(010)-oriented CoFe surface [P2_1/m, monoclinic], slab thickness = 8.0 Å by PBEsol → work function 4.71 eV
(010)-oriented Ga4AlAs4Sb surface [Cm, monoclinic], slab thickness = 8.1 Å by PET-OMAD-S (machine-learned potential) → surface energy 0.62 J/m2
LiZnNbO4 [P4122], neutral Li-on-Nb antisite, 28-atom cell by PBEsol → net spin moment of the cell 3.999 μB, largest spin moment on one atom 0.865 μB
ordered Mg0.6Zn0.4O [C2/m, monoclinic] by PBE+D3(BJ) → theoretical widest gap near the Fermi level 2.612 eV, theoretical gap between filled and empty levels 2.612 eV
rocksalt lanthanum monophosphide [Fm-3m, cubic], Ca atom occupying a La lattice site (Ca(La)), 1 in every 16 substituted by PBEsol (remark: doubtful) → density of states within about 0.4 eV of the Fermi level 0.240 states/eV per atom
(110)-oriented B1 titanium(IV) carbide surface, slab thickness = 15.3 Å by vdW-DF → density of states within about 0.2 eV of the Fermi level 0.323 states/eV per atom
stishovite (SiO2) [P42/mnm], (110) surface, 9.0 Å film by HSE06@PBE → electron affinity 3.62 eV [experiment: SiO2 (amorphous): electron affinity 0.9 eV (298 K)]
(110)-oriented beta-manganese(II) pyrovanadate surface, slab thickness = 10.2 Å by r2SCAN → largest spin moment on one atom 4.448 μB
(100)-oriented ZrTiCoSi2 surface [I-4m2, tetragonal], slab thickness = 5.7 Å by PBE → mean distance to the nearest neighbour 2.462 Å, distance between the film's outermost nuclei 4.478 Å, shortest distance between two atoms 2.284 Å
Ti2SiGe [Pmmm], In substituting for Ge, 1 in 8 by PBEsol → lattice constant a 3.656 Å, lattice constant b 3.797 Å, lattice constant c 4.333 Å, mean distance from the doped site to its 12 nearest neighbours 2.822 Å, change in volume per atom 1.134 %
ordered Sn0.25Si0.75O2 [Immm, orthorhombic], Bi atom occupying a Sn lattice site (Bi(Sn)), 1 in every 4 substituted by PBEsol → theoretical widest gap near the Fermi level 1.587 eV, theoretical gap between filled and empty levels 0.000 eV
In6PAs5 [P1, triclinic], neutral In vacancy defect (Vac(In)) (site 6 of 6), 24 atoms/cell by r2SCAN → theoretical widest gap near the Fermi level 0.349 eV, theoretical gap between filled and empty levels 0.000 eV
Au2PbP2 [Cmcm, orthorhombic], neutral P vacancy defect (Vac(P)), 30 atoms/cell by PBE → density of states within about 0.4 eV of the Fermi level 0.321 states/eV per atom
YCo2Ge2 [I4/mmm, tetragonal], neutral Co vacancy defect (Vac(Co)), supercell size: 25 atoms, reference: pure elements by PET-OMat-S (machine-learned potential) → formation energy 0.71 eV
ordered Hg0.5Cd0.5Se, (11-20) surface slab, thickness ≈ 9 Å, S substituted for the outermost Se by PBE → theoretical smallest direct gap 1.156 eV
Cu3Sn [P6_3/mmc, hexagonal], Bi atom occupying a Sn lattice site (Bi(Sn)), 1 in every 6 substituted by PBEsol → density of states within about 0.4 eV of the Fermi level 0.264 states/eV per atom